First-principles data

With HSE, we obtain for K3ReN3 (P21/c) a calculated least direct gap of 2.85 eV.
With r2SCAN+rVV10, we obtain for TiP-type zirconium monoarsenide(10$\bar{1}$2) a surface energy of 1.65 J/m².
With r2SCAN+rVV10, we obtain for the (103) face of orthorhombic antimony selenoiodide (SbSeI) (Pnma) a surface energy of 0.26 J/m².
Calculations on orthorhombic Cs$_{3}$O$_{4}$ (Fdd2) with r²SCAN yield a bulk modulus of 25 GPa.
With r²SCAN, we obtain for orthorhombic NbNi$_{2}$BO$_{6}$(210) (Pnma) a surface energy of 1.09 J/m².
Calculations on LuAlO3 (P63cm) with r²SCAN yield a density of 7.43 g/cm³, an energy above competing phases of 62 meV/atom and a cohesive energy of 6.84 eV/atom. Experiment gives LuAlO3 (perovskite, Pnma) a density of 8.34 g/cm³ (single crystal).
With r²SCAN, we obtain for hexagonal In$_{3}$Ni$_{2}$Y$_{3}$(10$\bar{1}$0) (P$\bar{6}$2m) (no spin) a work function of 3.83 eV.
Calculations on SrSi7P10 (P1) with r²SCAN yield a density of 2.69 g/cm³, an energy above competing phases of -5 meV/atom and a cohesive energy of 4.14 eV/atom.
Calculations on monoclinic Mg$_{3}$TeSe$_{2}$ (Cc) with r²SCAN yield a magnetic moment of 0.00 μB per atom.
Calculations on hexagonal Ni$_{12}$Y$_{2}$As$_{7}$(10$\bar{1}$0) (P$\bar{6}$) with RPBE yield an adsorption energy of H by RPBE of -0.65 eV, an adsorption energy of S by RPBE of -2.01 eV and an adsorption energy of H less that of S by RPBE of 1.36 eV.
Calculations on Sr2CaIrO6 (P21/c) with r²SCAN yield a shear modulus of 59 GPa and a Young's modulus of 152 GPa.
Calculations on rhombohedral W$_{5}$Ta$_{2}$ (R$\bar{3}$m) with r²SCAN yield a bulk modulus of 286 GPa.